{"formula": "CaAg2SnSe4", "sg": "I222", "xc": "r2SCAN+rVV10 and r2SCAN", "C44 [GPa]": 3.7, "C55 [GPa]": 10.7, "C66 [GPa]": 3.0}
{"formula": "orthorhombic TiLa2O5", "case": "electrons in the conduction band", "xc": "HSE06 + SOC", "maximum power factor divided by relaxation time at 300 K [×10¹⁰ W/(m K² s)]": 9.4, "maximum power factor divided by relaxation time at 600 K [×10¹⁰ W/(m K² s)]": 16, "maximum power factor divided by relaxation time at 900 K [×10¹⁰ W/(m K² s)]": 22}
{"formula": "Pb3Sr2", "sg": "P4/mbm, #127", "xc": "r2SCAN", "resistivity ρ at 300 K [μΩ·cm]": 64.0}
{"formula": "ZrCr2O8", "sg": "Pmn21, #31", "xc": "r2SCAN", "maximum phonon frequency [cm^-1]": 1091, "ω_LO,max at Γ [cm^-1]": 1090, "average phonon frequency ⟨ω⟩ [cm^-1]": 408, "Debye temperature θ_D from the average phonon frequency [K]": 782, "largest phonon band gap [cm^-1]": 348, "zero-point vibrational energy (ZPVE) [meV atom⁻¹]": 75.8}
{"formula": "SnSc2FeO6", "sg": "P1, #1", "case": "evaluated at temperature T = 600 K", "xc": "r2SCAN+U", "frequency below which phonons contribute 50% of κ_L [cm^-1]": 70, "frequency below which phonons contribute 90% of κ_L [cm^-1]": 197}
{"formula": "NbSr2O3N", "sg": "Cmcm, #63", "xc": "r2SCAN", "remark": "has imaginary modes; without LO-TO splitting", "highest optical phonon frequency at Γ [cm^-1]": 957}
{"formula": "alpha-Al2O3", "sg": "R-3c", "case": "holes", "xc": "PBEsol on HSE06 bands + SOC", "drift mobility at 300 K [cm² V⁻¹ s⁻¹]": 10, "300 K thermoelectric weighted mobility (μ_W) [cm² V⁻¹ s⁻¹]": 98, "diffusion constant at 300 K [cm²/s]": 0.26, "momentum scattering time (300 K) [fs]": 20, "percent of resistivity from LA and TA phonons (rounded to the nearest 5%)": 15, "300 K effective mass for conductivity calculations [m_e]": 3.5}
{"formula": "Li3AlH6", "sg": "R-3", "case": "electrons", "xc": "HSE06 + SOC", "maximum power factor divided by relaxation time at 300 K [×10¹⁰ W/(m K² s)]": 34, "maximum power factor divided by relaxation time at 600 K [×10¹⁰ W/(m K² s)]": 73, "maximum power factor divided by relaxation time at 900 K [×10¹⁰ W/(m K² s)]": 99}
{"formula": "Mg2NiF6", "sg": "P42/mnm", "case": "at 600 K", "xc": "r2SCAN+U", "intragranular κ_lat along the a axis (grain size 100 nm) [W m⁻¹ K⁻¹]": 5.2, "grain-interior phonon thermal conductivity parallel to b at 100 nm grain size [W m⁻¹ K⁻¹]": 5.2, "grain-interior phonon thermal conductivity parallel to c at 100 nm grain size [W m⁻¹ K⁻¹]": 6.9}
{"formula": "Ni5Sc", "sg": "P6/mmm, #191", "xc": "r2SCAN", "Sc root mean square displacement (1D RMSD) at 298 K [Å]": 0.097, "Ni root mean square displacement (1D RMSD) at 298 K [Å]": 0.075}
{"formula": "orthorhombic perovskite sodium tantalate", "sg": "Pnma, #62", "case": "electrons in the conduction band", "xc": "r2SCAN + SOC", "max. power factor/τ (Seebeck magnitude ≥ 100 μV/K, T = 300 K) [×10¹⁰ W/(m K² s)]": 22}
{"formula": "A15 GaMo3", "xc": "r2SCAN", "electron-phonon coupling parameter λ_ep": 0.42, "relative contribution of the three lowest phonon branches to λ [%]": 11, "superconducting T_c [K]": 0.68, "anisotropic superconducting transition temperature [K]": 0.70, "McMillan T_c [K]": 0.75, "superconducting transition temperature from the Allen–Dynes formula [K]": 0.76, "expt.": "superconducting temperature 0.76 K (A15, highest reported, composition may deviate from 3:1)"}
{"formula": "MoTeSe", "sg": "R3m, #160", "xc": "r2SCAN and r2SCAN+rVV10", "highest linear electro-optical (Pockels) coefficient [pm/V]": 2.61, "max. electro-optic FOM (n³r) [pm/V]": 57.3, "largest electro-optic n³r normalised to the permittivity along the field [pm/V]": 7.17}
{"formula": "HgZn2Se3", "sg": "Cc", "xc": "r2SCAN+rVV10", "theoretical VBM–CBM gap [eV]": 0.87}
{"formula": "monoclinic technetium dioxide", "xc": "r2SCAN and HSE06", "static k value": 16.8}
{"formula": "Al3GaSb4", "sg": "P-43m, #215", "case": "p-type carriers", "xc": "r2SCAN + SOC", "remark": "The undoped crystal's own electrons and holes change the coefficient by 10 μV/K or more up to 10¹⁸ per cm³ at 900 K, and the second set's often at heavier doping and lower temperature too. Those values hang on the gap, and on giving electrons and holes the same relaxation time. r2SCAN usually makes a gap too narrow. HSE06 gives these bands a gap of 0.90 eV", "maximum power factor divided by relaxation time at 300 K [×10¹⁰ W/(m K² s)]": 5.2, "maximum power factor divided by relaxation time at 600 K [×10¹⁰ W/(m K² s)]": 16, "maximum power factor divided by relaxation time at 900 K [×10¹⁰ W/(m K² s)]": 36}
{"formula": "Sc2Cs3Cl9", "sg": "R-3c, #167", "xc": "r2SCAN+rVV10", "remark": "without LO-TO splitting", "highest optical phonon frequency at Γ [cm^-1]": 353}
{"formula": "CuTi5Sb2", "sg": "I4/mcm, #140", "xc": "r2SCAN", "linear strain along a (%) per 1% increase in volume": 0.29, "relative change in cell parameter c (%) for a relative volume change of 1%": 0.41}
{"formula": "NbSb3O8", "sg": "Pc, #7", "xc": "r2SCAN", "remark": "without LO-TO splitting", "highest optical phonon frequency at Γ [cm^-1]": 861}
{"formula": "minrecordite CaZnC2O6", "case": "electrons in the conduction band", "xc": "HSE06 + SOC", "S (300 K, doping 1e+18 cm⁻³) [μV K⁻¹]": -504, "S (300 K, doping 1e+19 cm⁻³) [μV K⁻¹]": -308, "S (300 K, doping 1e+20 cm⁻³) [μV K⁻¹]": -131, "S (300 K, doping 1e+21 cm⁻³) [μV K⁻¹]": -33}
{"formula": "TaCa2Na3O6", "sg": "Fddd, #70", "case": "evaluated at temperature T = 300 K", "xc": "r2SCAN", "κ_ph [W m⁻¹ K⁻¹]": 4.5, "phonon thermal conductivity of the isotopically pure crystal [W m⁻¹ K⁻¹]": 4.5, "phonon thermal conductivity for a grain size of 100 nm [W m⁻¹ K⁻¹]": 3.0, "phonon thermal diffusivity D_ph [mm²/s]": 1.7, "C_V [MJ/(m³ K)]": 2.66, "heat-capacity-weighted anharmonic linewidth-to-frequency ratio in percent": 2.1}
{"formula": "SnW2O8", "sg": "P2/c", "case": "at 600 K", "xc": "r2SCAN", "κ_ph [W m⁻¹ K⁻¹]": 4.4, "phonon thermal conductivity of the isotopically pure crystal [W m⁻¹ K⁻¹]": 4.4, "phonon thermal conductivity for a grain size of 100 nm [W m⁻¹ K⁻¹]": 3.0, "phonon thermal diffusivity D_ph [mm²/s]": 1.4, "C_V [MJ/(m³ K)]": 3.04, "heat-capacity-weighted anharmonic linewidth-to-frequency ratio in percent": 3.1}
{"formula": "MgLiAs", "sg": "F-43m, #216", "xc": "r2SCAN", "ω_LO,max [cm^-1]": 347}
{"formula": "clinopyroxene NaGe2VO6", "case": "evaluated at temperature T = 600 K", "xc": "r2SCAN+U", "κ_ph [W m⁻¹ K⁻¹]": 2.7, "phonon thermal conductivity of the isotopically pure crystal [W m⁻¹ K⁻¹]": 2.7, "phonon thermal conductivity for a grain size of 100 nm [W m⁻¹ K⁻¹]": 2.4, "phonon thermal diffusivity D_ph [mm²/s]": 0.83, "C_V [MJ/(m³ K)]": 3.26, "heat-capacity-weighted anharmonic linewidth-to-frequency ratio in percent": 4.9}